Simulation summary

compound & space group & system & method & remark & result \\
\hline
BaFGaO4Sr2 & I4/mcm & vanadium on the gallium site & HSE06 & - & transition level above valence band (+2/+1) 2.38 eV; transition level below conduction band (+2/+1) 3.35 eV; transition level above valence band (+1/0) 3.51 eV; transition level below conduction band (+1/0) 2.22 eV; transition level above valence band (0/-1) 4.96 eV; transition level below conduction band (0/-1) 0.78 eV \\
Mg2RuO4 & P4122 & (110) surface, ending in half a plane of Mg over Mg2Ru2O6, from the bulk band edges & HSE06 & - & ionization potential 5.02 eV \\
La-In-Bi compound La2InBi5 & Cmmm & (221)-oriented surface, terminated by LaBi over InBi3 & r2SCAN+rVV10 & - & outer atoms move out from slab middle (La) -0.25 Å; outer atoms move out from slab middle (Bi) 0.10 Å \\
Zr-Rh compound ZrRh & Pnma & dilute Mn solute & r2SCAN & it replaces Rh & heat of solution at saturation 0.66 eV; change of volume 2.0 Å³ per solute atom; solute moment 3.5 μB \\